With r2SCAN ΔSCF on r2SCAN+rVV10 geometries, we obtain for a surface Ni atom (bonded to 6 Al and 4 Ni, and to Mo of the adsorbate; 0.2 Å below the adsorbate-free surface's top heavy atom) beside intact adsorbed MoOCl4 on clean NiAl(110) slab (surface coverage 1.08 nm⁻²) (remark: its lab check passed, but had no case like this; may be in another magnetic state; at best metastable, as a reacted form is lower) a core-level Ni 2p3/2 binding energy (from the Fermi level, calibrated to one measured line) of 852.83 eV, a core-level Ni 2p3/2 binding-energy shift (relative to the substrate's own line) of -0.04 eV, an initial-state part of the Ni 2p3/2 shift (relative to the substrate's own line) of -0.02 eV and a final-state (screening) part of the Ni 2p3/2 shift (relative to the substrate's own line) of -0.02 eV. Calculations on a surface Ni atom (bonded to H and 4 Si, and to Si of the adsorbate; 0.2 Å above the adsorbate-free surface's top heavy atom) beside intact adsorbed SiH3 on bare NiSi(010), in the setting Pnma, whose b is the shortest axis (coverage 0.89 per nm²) with r2SCAN ΔSCF on r2SCAN+rVV10 geometries (remark: its lab check passed, but had no case like this; the thin slab distorts; the surface is metastable, as it has a lower form; its calibration, in a metal, may not carry over; at best metastable, as a reacted form is lower) yield a core-level Ni 2p3/2 binding energy (from the Fermi level, calibrated to one measured line) of 853.21 eV.